wurtzite AlN (space group P6<sub>3</sub>mc), S<sub>N</sub>–Li<sub>Al</sub> complex, charge 0, spin 1/2, about Cs symmetry, nucleus: N with 4 Al at 1.89 to 1.90 Å, 2.87 Å from the atom with the most spin, mean of 2 alike
functional: r2SCAN on HSE06 geometries
quadrupolar coupling constant C<sub>Q</sub> for nitrogen-14: 0.27 MHz
N↑ − N↓ in the atom's Voronoi cell: 0.054 electrons